Simulation summary

DFT-r2SCAN run on melt-quenched amorphous InGaZnO4 (quench rate 3 K/ps), O atom (bonded to 1 In, 1 Ga and 2 Zn; 3.72 Å from the defect) at an O vacancy (charge 0; the missing O was bonded to 1 In, 1 Ga and 1 Zn; nearest metals In at 1.7 Å, Zn at 2.0 Å, Ga at 2.1 Å, Zn at 2.8 Å and Ga at 3.1 Å) (remark: such values missed their lab check; a learned potential made the glass; it may ionize in a larger cell) finished: quadrupole coupling C_Q of ¹⁷O = 1.02 MHz, field-gradient asymmetry η = 0.82